Calculated properties

- transition state for conversion of RhCl3 and CH3SH into Rh(CH3S)Cl2 and HCl by homogeneous vapor-phase protonolysis, via the spin-triplet route: ωB97X-D3(BJ) H-Cl distance (forming bond) 1.42 Å, H-Cl Mayer bond order (forming bond) 0.65
- transition state for conversion of NiCl2 and HI into NiClI and HCl by homogeneous vapor-phase protonolysis, via the spin-triplet route: ωB97X-D3(BJ) H-Cl distance (forming bond) 1.64 Å, H-Cl Mayer bond order (forming bond) 0.37